Crystal  Symmetry  System  measured  Theory  Result
rock-salt titanium(III) nitride  Fm3̄m, cubic  -1.5% biaxial strain parallel to (110)  -  MEAM (force field)  energy relative to the unstrained cell 8.455 meV/atom; mean in-plane stress, positive in tension -9.655 GPa
CrTiHfN₃  P3m1, trigonal  -  -  PBE  density of states within about 0.4 eV of the Fermi level 0.307 states/eV per atom; largest spin moment on one atom 2.359 μB
cubic perovskite potassium metaniobate  -  -1.6% [111] uniaxial strain  -  GW (G0W0 from PBE)  calculated smallest direct gap 3.047 eV
calcium difluoride  Fm3̄m, cubic  strained +2.25% in shear between [001] and [110]  unstrained CaF2 (fluorite, Fm-3m): static permittivity = 6.92 (static or low frequency)  revPBE  static permittivity 9.9
Cu₂ScAlO₄  P3̄m1, trigonal  -  -  PBE  transverse speed of sound in a polycrystal 3.416 km/s; elastic Debye temperature 502.7 K
SnGe3Se4  Pm  -  -  rev-vdW-DF2  volume 24.5 Å³/atom
rhombohedral elemental antimony  R3̄m, rhombohedral  under uniaxial strain of +2% in the [112̄0] direction, other dimensions fixed  -  PBE  lowest optical phonon at the zone centre (negative if imaginary) 101.8 cm⁻¹
Pt₂Cu₃  R3̄m, rhombohedral  -  -  PBE  energy of formation -0.05 eV/atom